{"compound": "Cu₂ZnGeTe₄", "space_group": "#82", "method": "PBEsol", "formation energy [eV per atom]": -0.1}
{"compound": "ordered Hf₁.₅Zr₀.₅N", "space_group": "#38", "method": "r2SCAN", "formation energy [eV per atom]": -1.4}